Simulation summary

Within DFT (r2SCAN), interstitial O complexed with an interstitial H atom (O_i–H_i) in cubic In2O3 (total spin moment of 1 μB in the +2 charge state and 0 μB in the +1 charge state, with a metastable structure in the +1 charge state) (remark: the pair isn't bound at some charges; the host also self-traps holes; such energies were too low in their lab check) is found to have a vertical photoionization energy (hole release from charge +2) of 1.08 eV.
the Si2H6* → SiH3SiH2* + H* step on Si-terminated CoSi2(111) at an N,N'-diisopropylacetamidinate (iPr-amd) precoverage of 1.3 nm⁻² (1.49 nm² cell, iPr-amd: N,N'-diisopropylacetamidinate) was studied in rev-vdW-DF2 (remark: this method missed its lab check on clean surfaces' barriers), where its activation barrier from the adsorbed reactant equals 0.61 eV, its reverse activation barrier from the separately adsorbed products equals 1.53 eV and its energy of the transition state relative to the gas-phase reactant equals 0.28 eV.
Within DFT (r2SCAN), O_i near the interfaces of HfO2 with a SiO2 interlayer on Si(001) (0.8 Å into the Si from interface 1, the upper (001) face of Si against SiO2, bonded to 2 Si at charge 0, bonded to 2 Si at charge -2, Fermi level at the VBM of Si, against O2 molecules) (remark: one site in one model; the defect moves or rebonds away from this site; not converged with the cell's size; not checked against measurements) is found to have a formation energy (charge 0) of -3.94 eV.
Within r²SCAN on r²SCAN+rVV10 geometries, a C atom (bonded to 3 H and C; one of 2 alike) of intact adsorbed Et2S on pristine Cu(111) (surface concentration Γ = 1.14 nm⁻²) is found to have a Bader charge of C (ground state) of 0.08 e.